Computed values

film of Fm-3m NaBr(100) on F-43m GaSb(100), lattice match 2 by r²SCAN+rVV10 → interface separation energy 0.362 J m⁻², shortest interatomic distance across the interface 3.16 Å, interface dipole potential -0.924 eV
film of I4/mcm TiSb2(110) on Fm-3m Cu(100), lattice match 4 by r²SCAN+rVV10 → interface separation energy 2.23 J m⁻², shortest interatomic distance across the interface 2.41 Å, work function of TiSb2 minus that of Cu 0.194 eV
Fm-3m Pt(111) on P63/mmc Tc(0001) by r²SCAN+rVV10 → interface separation energy 5.70 J m⁻², shortest interatomic distance across the interface 2.70 Å, work function of Pt minus that of Tc 1.09 eV
film of C2/m TaSb2(001) on Fm-3m TiC(100), lattice match 2 by r²SCAN+rVV10 → interface separation energy 2.35 J m⁻², shortest interatomic distance across the interface 2.15 Å, work function of TaSb2 minus that of TiC -0.904 eV
film of I4/mcm Fe2B(211) on Fm-3m Cu(110), lattice match 3 by r²SCAN+rVV10 → interface separation energy 3.38 J m⁻², shortest interatomic distance across the interface 2.08 Å, work function of Fe2B minus that of Cu 0.170 eV
P42/mnm IrO2(100)/Fd-3m La2Zr2O7(110) interface by r²SCAN+rVV10 with HSE06 band edges (remark: this method failed a lab check: a barrier's change between two metals on one substrate) → n-type SBH 3.39 eV, p-type SBH 2.15 eV
Pm-3m ScRh3(110) on P-3m1 Sb2Te(0001) by r²SCAN+rVV10 → interface separation energy 2.73 J m⁻², shortest interatomic distance across the interface 2.53 Å, work function of ScRh3 minus that of Sb2Te 0.109 eV
R-3m RbSmO2(10-14) deposited on F-43m ZnS(110) by r²SCAN+rVV10 with HSE06 band edges (remark: 4f levels left out) → barrier height for holes going from RbSmO2 to ZnS -0.554 eV, barrier height for electrons going from ZnS to RbSmO2 0.926 eV
AlP/Al0.8125Ga0.1875P0.9375Sb0.0625 heterostructure on GaP(001) by HSE06 with spin–orbit coupling → barrier height for electrons going from AlP to Al0.8125Ga0.1875P0.9375Sb0.0625 0.0854 eV, barrier height for holes going from AlP to Al0.8125Ga0.1875P0.9375Sb0.0625 -0.518 eV, calculated E_g(AlP) 2.20 eV, calculated E_g(Al0.8125Ga0.1875P0.9375Sb0.0625) 1.77 eV
P-31m CdAs2O6(10-11) on Fm-3m Rb2S(110) by r²SCAN+rVV10 with HSE06 band edges → barrier height for holes going from CdAs2O6 to Rb2S -1.91 eV, barrier height for electrons going from Rb2S to CdAs2O6 -0.650 eV
P-4m2 Si3Ge(210) [diamond structure (310)] on I-42d CdGeAs2(110) by r²SCAN+rVV10 → interface separation energy 1.77 J m⁻², shortest interatomic distance across the interface 2.34 Å, interface dipole potential 0.240 eV
Fdd2 PtF4(010) deposited on Cmc21 Si2N2O(100), lattice match 3 by r²SCAN+rVV10 with HSE06 band edges → barrier height for holes going from PtF4 to Si2N2O -0.981 eV, barrier height for electrons going from Si2N2O to PtF4 -4.33 eV
P63/mmc Sc2O2S(0001) on R-3m NaScO2(10-14), fit 2 by r²SCAN+rVV10 with HSE06 band edges → barrier height for holes going from Sc2O2S to NaScO2 1.56 eV, barrier height for electrons going from NaScO2 to Sc2O2S -0.987 eV
I41/amd Sn(100) on I4/mmm Pt2Si(100), fit 2 by r²SCAN+rVV10 → interface separation energy 1.84 J m⁻², shortest interatomic distance across the interface 2.74 Å, work function of Sn minus that of Pt2Si -1.16 eV
wurtzite-structured ZnO(10−10) covered by Rh(001) by r²SCAN+rVV10 → equilibrium interface separation d_eq 1.98 Å
Fm-3m ScN(100) deposited on Fm-3m BaS(100) by r²SCAN+rVV10 with HSE06 band edges → barrier height for holes going from ScN to BaS 1.46 eV, barrier height for electrons going from BaS to ScN -0.678 eV